1. CH3NH2 on Al-terminated Ni2Al3(10-11): rev-vdW-DF2 zero-point energy change on adsorption 0.08 eV, net Bader charge on the adsorbate -0.11 e, work function change on adsorption (one adsorbate per 1.21 nm²) -0.67 eV, highest harmonic wavenumber of the adsorbate 3343 cm-1
2. amorphous gallium zinc oxide (Ga:Zn = 5:1 in atomic ratio) with interstitial oxygen, site-averaged: r²SCAN (remark: a learned potential made the glass; not checked against measurements, and a related check on crystals missed) transition level above valence band (0/-2) 0.74 eV
3. Cl transfer from AlCpCl2* to the surface, AlCpCl2* → AlCpCl* + Cl*, on RuAl(110), Al/Ru-terminated: harmonic transition-state theory on RPBE//rev-vdW-DF2 log10 of the reaction probability per collision from the gas (300 °C) 0.0
4. (CH3)2NNH2(a) → N(CH3)2(a) + NH2(a) on Ru(0001) precovered with 5.9 × 10¹⁴ CH3/cm², 1.02 nm² surface supercell: RPBE//rev-vdW-DF2 (remark: the reactant is unbound in this method, so this means little) activation barrier from the adsorbed reactant 0.95 eV
5. Ge(100)-(2×1), with one H on each dimer atom, etch step (*Ge)Ge(OH)3 + H2O(g) → *GeH + Ge(OH)4(g) (H2O breaking the last Ge-Ge back bond; once the site has reacted with 2 H2O), 1.28 nm² cell: HSE06-D3(BJ)//r2SCAN+rVV10 (remark: not checked against measurements) adsorption energy before reaction (negative if bound) -0.44 eV
6. monoclinic zirconium dioxide, F_O–Y_Zr complex, charge -1, spin 1/2, on the O site with 3 Zr at a mean 2.09 Å, about C1 symmetry, nucleus: Zr with 7 O at 2.05 to 2.30 Å, 3.31 Å from the atom with the most spin: PBEsol on HSE06 geometries (remark: not checked against measurements) quadrupole coupling eQVzz/h of ⁹¹Zr -20.5 MHz
7. Ir(111), with a quarter layer of O in fcc hollows (2×2), band of the scissor of CH2 bonded to C and Ir (one mode per cell) at the reacting site after the step Ru(EtCp)2 → C14H17Ru* + H* (Ru(EtCp)2 dissociates at a C-H bond of an ethyl's CH3), 1.0 nm² cell: r2SCAN+rVV10 (remark: not checked against measurements; the product may have lower forms) infrared intensity (per cell, field normal to the surface) 0.1 km/mol
8. HfZrO4 (HZO) [Pc], Al_Hf–Si_Hf complex, polar orthorhombic phase, Hf and Zr in alternate (001) planes, charge -1, C1 symmetry, local vibrational mode: the 3rd highest of 3: RPBE at r2SCAN's lattice (remark: its lab check passed, but had no case like this) harmonic wavenumber 813 cm-1
9. reaction SiH2I2* → SiHI2* + H* on Si-terminated NiSi2(111) precovered with 1.7 PF3 per nm², 1.15 nm² surface supercell: rev-vdW-DF2 (remark: not checked against measurements; an adsorbed state may be short-lived) reaction energy (each species adsorbed separately) -1.03 eV
10. amorphous indium gallium zinc oxide with an atomic ratio of In:Ga:Zn = 1:4:1, O atom (bonded to 2 Ga and 1 Zn at 1.81 to 1.91 Å), melt-quench model no. 4, without defects: HSE06 on r2SCAN geometries (remark: such values missed their lab check; a learned potential made the glass) quadrupole coupling C_Q of ¹⁷O 6.24 MHz
11. dissociation of adsorbed CO into C and O adatoms on Mo(110) with 6.2 preadsorbed Br atoms per nm², 1.12 nm² surface supercell: harmonic transition-state theory on rev-vdW-DF2 (remark: this method missed its lab check on clean surfaces' barriers; the barrier may be too high, as the path starts above the reactants' lowest state) log10 of the forward rate constant in s⁻¹ (200 °C) 1.4, log10 of the forward rate constant in s⁻¹ (300 °C) 3.2, log10 of the forward rate constant in s⁻¹ (400 °C) 4.5, log10 of the backward rate constant in s⁻¹ (300 °C, per site at unit coverages) -9.0
12. α-aluminum oxide [R-3c], Hf_Al–N_O complex, charge -1, spin 1/2, about C1 symmetry, nucleus: O with 3 Al at 1.81 to 2.05 Å and 1 Hf at 2.21 Å, 2.21 Å from the atom with the most spin: DD-PBE0 on HSE06 geometries isotropic ¹⁷O hyperfine coupling a -12.0 MHz, axial ¹⁷O hyperfine coupling b (A∥ = a + 2b) -3.84 MHz, net spin on the atom (in its Voronoi cell) 0.044 electrons
13. dangling bond of Si3≡Si• type near the Si(001)/Al2O3 interface, 0.5 Å into the Si from interface 2, the lower (001) face of Si against Al2O3, total charge 0, reaction: Si-H → bare Si + H on a nearby anion: HSE06 + transition-state theory with a kT/h prefactor (remark: one path at one site in one model; this method missed its lab check) log10 of the zero-point-corrected forward rate per second (at 125 °C) -10.3, log10 of the zero-point-corrected forward rate per second (at 400 °C) -0.6, log10 of the zero-point-corrected reverse rate per second (at 125 °C) 4.3, log10 of the zero-point-corrected reverse rate per second (at 400 °C) 8.1
14. ferroelectric orthorhombic hafnia, Al_Hf–Sc_Hf complex, charge -1, spin 1/2, about C1 symmetry, nucleus: O with 1 Sc at 2.04 Å and 2 Hf at 2.09 to 2.15 Å, 2.81 Å from the atom with the most spin: HSE06 (remark: this charge is never the stable one; the electron may be partly the host's own) isotropic ¹⁷O hyperfine coupling a -7.65 MHz, axial ¹⁷O hyperfine coupling b (A∥ = a + 2b) -5.92 MHz, quadrupole coupling eQVzz/h of ¹⁷O 1.58 MHz, field-gradient asymmetry η 0.51, net spin on the atom (in its Voronoi cell) 0.033 electrons, net s spin on the atom (in its PAW sphere) 0.001 electrons
15. wurtzite ZnO [P63mc], Cu on Zn's site next to Li on Zn's site, charge -1, spin 1/2, about Cs symmetry, nucleus: O with 3 Zn at 1.95 to 1.96 Å and 1 Cu at 2.00 Å, 2.0 Å from the atom with the most spin: HSE06 principal ¹⁷O hyperfine value (smallest in size) 1.52 MHz, principal ¹⁷O hyperfine value (middle in size) 2.97 MHz, principal ¹⁷O hyperfine value (largest in size) -8.22 MHz, core-polarization part of the isotropic ¹⁷O hyperfine coupling 2.50 MHz
16. reaction AlH3(N(CH3)3)* → AlH3* + N(CH3)3* on Al-terminated θ-CuAl2(001) precovered with 21.9 Cu per nm², 1.46 nm² surface supercell: harmonic transition-state theory on RPBE//rev-vdW-DF2 (remark: the surface itself rearranges; the layer rearranges into a lower form than its reference; an adsorbed state may be short-lived; it may split as it lands; the layer has a lower arrangement that the search missed; counts from the reactant's rearranged layer; the layer is metastable; may be too fast, as any rise to the separated fragments isn't counted) log10 of the forward rate constant in s⁻¹ (200 °C) 5.8, log10 of the forward rate constant in s⁻¹ (300 °C) 7.1, log10 of the forward rate constant in s⁻¹ (400 °C) 8.0
17. zincblende SiGe, Ag_Si, an ordered alloy, charge 0, spin 1/2, about Cs symmetry, nucleus: Si with 4 Ge at 2.36 to 2.40 Å, 4.78 Å from the atom with the most spin: HSE06 (remark: not the lowest state that a search found; not HSE06's ground state; may be spin-contaminated; sensitive to the k-mesh; rough, as it's sensitive to the k-mesh; the isotropic part lacks core polarization) principal ²⁹Si hyperfine value (smallest in size) 12.1 MHz, principal ²⁹Si hyperfine value (middle in size) 12.5 MHz, principal ²⁹Si hyperfine value (largest in size) 21.5 MHz
18. Zr in place of one Cu atom 4.1 Å below the Cu(111) surface: BEEF-vdW on rescaled rev-vdW-DF2 geometries (remark: the same calculation in rev-vdW-DF2 missed its lab check on pure metals) substitution energy (Zr taken from solid Zr, Cu returned to solid Cu) 0.45 eV
19. otherwise H-covered Si(001)-2×1, band of the symmetric Ge-H stretch of GeH2 bonded to two Ge (one mode per cell) at the reacting site after the step Ge2H6(g) → Ge2H5* + H* (at the two atoms of one dimer (bare Ge and bare Ge)), 2.4 nm² cell: PBEsol (remark: not checked against measurements; the product may have lower forms) infrared intensity (per cell, field normal to the surface) 15 km/mol
20. rutile titania, Tc_Ti, charge +2, spin 1/2, about C2 symmetry, nucleus: O with 3 Ti at 1.90 to 2.04 Å, 3.57 Å from the atom with the most spin, mean of 2 alike: HSE06 (remark: the sign means little, as η is near 1) quadrupole coupling eQVzz/h of ¹⁷O -1.61 MHz, field-gradient asymmetry η 0.93
21. HfSi2 (hafnium disilicide) [Cmcm], C49 structure, axes c < a < b, in shear on (100) along [001], other stresses relaxed: r²SCAN (remark: past the first instability in r2SCAN) distance between the Si-Si neighbours that the load stretches most (at 14% shear strain) 2.807 Å, distance between the Si-Si neighbours that the load stretches most (at 17.5% shear strain) 2.881 Å, distance between the Si-Si neighbours that the load stretches most (at 21% shear strain) 2.959 Å, distance between the Si-Si neighbours that the load stretches most (at 24.5% shear strain) 3.039 Å, distance between the Si-Si neighbours that the load stretches most (at 28% shear strain) 3.124 Å
22. hydroxylated (101) face of α-cristobalite SiO2 with 4.9 OH nm⁻² present as single silanols, band of the bend of OH bonded to Si (mixed with the Si-O stretch of OH bonded to Si; motion of the slab's own bonds; the 3rd highest in wavenumber of 3 such; 2 modes per cell) at the reacting site before the step Hf-O-H* + HfCl4 → Hf-O-HfCl3* + HCl (earlier: HfCl4 binds at O-H and loses Cl as HCl, then H2O replaces the grafted group's Cl with OH, releasing HCl (three times)), 1.6 nm² supercell: PBEsol (remark: such values missed their lab check in r2SCAN+rVV10) harmonic wavenumber (intensity-weighted mean) 876 cm-1
23. rhombohedral bismuth(III) selenide, Cl_Se, 6c Wyckoff site, 3 Bi neighbors, mean distance 2.85 Å: r2SCAN+rVV10 with HSE06 band edges (remark: a further charge may be stable; this method missed its lab check) highest stable charge 1 e, lowest stable charge 0.00 e
24. Si_3≡Si• with added O near the interface of nitrided SiO2 on Si(001), located in Si, interface 1 at a distance of 1.4 Å: HSE06 (remark: one site in one model; the passivant also bonds to other atoms; the defect moves or rebonds away from this site) net spin moment (charge state 0) 1 μB, length of the O atom's shortest bond, to Si (charge state 0) 1.633 Å, intrinsic atomic orbital (IAO) charge of the O atom (charge state 0) -0.87 e, largest Hirshfeld spin of one atom, on Si (charge state 0) 0.55 μB
25. cubic indium(III) oxide, Mo_In–F_i complex, charge +1, spin 1/2, on the In site with 6 O at a mean 2.19 Å, about C1 symmetry, nucleus: In with 6 O at 2.11 to 2.27 Å, 3.39 Å from the atom with the most spin: PBEsol on HSE06 geometries (remark: the isotropic part lacks core polarization) isotropic ¹¹⁵In hyperfine coupling a 127 MHz, axial ¹¹⁵In hyperfine coupling b (A∥ = a + 2b) 3.86 MHz
26. amorphous indium gallium zinc oxide with an atomic ratio of In:Ga:Zn = 10:1:1, O atom (neighbours In at 2.11 Å (which has 4 O), In at 2.16 Å (5 O), In at 2.30 Å (5 O), In at 2.42 Å (6 O)), melt-quench model no. 6, without defects: r²SCAN (remark: not checked against measurements; a learned potential made the glass) initial-state O 1s binding-energy shift (relative to its element's mean in the defect-free film) 0.62 eV
27. MoN (molybdenum mononitride) [Pnma], C_i, another low-energy site, C takes the site of one N and kicks it out, C with 6 Mo neighbors and 0.07 Å from the nearest ideal N site, host N off-lattice: RPBE on rescaled r2SCAN geometries (remark: not checked against measurements) relative energy (above r2SCAN's most stable site, which has C next to 6 Mo, host N displaced off the lattice sites; without zero-point energy) 0.03 eV
28. self-trapped holes (a peroxide at charge +2) in amorphous InGaZnO4 (cooled at 270 K/ps): DD-PBE0 (remark: a learned potential made the glass; not checked against measurements, and a related check on crystals missed) standard deviation over sites at the top of the valence band of the transition level (+2/0) 0.20 eV, standard deviation over sites at the top of the valence band of the transition level above valence band (+2/0) 0.22 eV
29. amorphous In-Ga-Zn oxide (In:Ga:Zn = 4:2:3), O atom (bonded to 2 In and 1 Zn; 2.99 Å from the defect) at an O vacancy with one H 3.4 Å away (charge -1; as H on metal; the missing O was bonded to 1 In, 1 Ga and 2 Zn; the metals nearest to the vacant site are In at 1.4 Å, In at 2.1 Å, In at 2.1 Å, Zn at 3.0 Å and Ga at 3.4 Å): HSE06 on r2SCAN geometries (remark: such values missed their lab check; a learned potential made the glass; metals trap two of the electrons, and in HSE06 such forms are almost never as stable as charge +1) quadrupole coupling C_Q of ¹⁷O 6.50 MHz
30. polar orthorhombic (Pca21) Hf0.5Zr0.5O2 with Mg on 6.25% of the cation sites and compensating vacancies on 3.12% of the O sites, (111) film at -2% biaxial strain, one quasi-random Hf15Zr15Mg2O62 cell, uniform polarization reversal with oxygen crossing the cation planes, through Pbcm: PBEsol (remark: not checked against measurements) switching barrier 141.4 meV per formula unit, energy of the reversed state relative to the start, with the dopants left in place 9.7 meV per formula unit, spontaneous polarization (half the charge switched along c) 69.1 μC/cm²
31. amorphous In-Ga oxide (In:Ga = 1:5), O atom (neighbours Ga at 1.81 Å (which has 4 O), Ga at 1.84 Å (4 O), Ga at 2.04 Å (3 O); 2.94 Å from the defect) at an O vacancy (charge 0; the missing O was bonded to 4 Ga; nearest metals Ga at 1.5 Å, Ga at 2.0 Å, Ga at 2.3 Å, Ga at 2.4 Å and Ga at 3.3 Å): LAK with a full core hole on r2SCAN geometries (remark: such values missed their lab check; a learned potential made the glass) shift of the onset of the O K-edge absorption (relative to the same atom without the defect) -0.97 eV, shift of the centroid of the O K-edge absorption (relative to the same atom without the defect) -0.34 eV
32. amorphous indium gallium zinc oxide with an atomic ratio of In:Ga:Zn = 1:1:2, O atom (bonded to 3 In and 1 Zn; 3.77 Å from the defect) at interstitial H (charge +1; as a hydroxyl; nearest metals Ga at 2.5 Å, Zn at 2.6 Å, Ga at 2.7 Å, In at 2.7 Å and In at 2.8 Å): LAK on r2SCAN geometries (remark: such values missed their lab check; a learned potential made the glass; includes a lasting rearrangement of the glass) quadrupole coupling C_Q of ¹⁷O -2.06 MHz